Computed values

BaSnSi3O9 (P-6c2, No. 188)
functional: DFT-r2SCAN
average Bader volume per Ba atom: 26.4 Å3
average Bader volume per Sn atom: 9.4 Å3
average Bader volume per Si atom: 2.8 Å3
average Bader volume per O atom: 16.4 Å3

ZnInCl3 (Cc, No. 9)
functional: DFT-HSE06
computed E_g (direct): 4.39 eV
computed E_g^SOC: 4.30 eV